[hybrid DFT (HSE06)] CoPdNi4 (P3m1), (11-20) surface, 5.1 Å film (remark: doubtful: the run may have ended in a false, metastable or unconverged electronic or spin state): magnetic moment = 1.02 μ_B/atom
[DFT (PBEsol)] Co3NiCu2 (P-6m2), (11-20) surface, 3.7 Å film: magnetic moment = 0.99 μ_B/atom
[BEEF-vdW] Ni3Pt2Co2 (C2/m, monoclinic): magnetic moment = 0.90 μ_B/atom
[PBEsol+SOC] (10-10) rubidium nickel tribromide surface (P63/mmc, hexagonal), 6.3 Å thin film (remark: not the ground state): magnetic moment = 0.40 μ_B/atom
[DFT (PBEsol)] (100) orthorhombic yttrium orthoferrite surface (Pnma, orthorhombic), 5.5 Å thin film: magnetic moment = 0.68 μ_B/atom
[HSEsol] RuInO4 (P2/c), (001) surface, 5.2 Å film (remark: not the ground state): magnetic moment = 0.17 μ_B/atom
[DFT (PBEsol)] CeLi3Sb2 (P-3m1, trigonal): magnetic moment = 0.16 μ_B/atom
[BEEF-vdW] TiCo3 (R-3m), (0001) surface, 6.1 Å film (remark: doubtful): magnetic moment = 0.73 μ_B/atom